We ran r2SCAN meta-GGA on HfTi₂AlB₈ in P6/mmm and found that its bulk modulus is 236 GPa.
We ran HSE06 hybrid DFT on Th₃As₄ in Pnma and found that its volume is 26.9 Å³ per atom.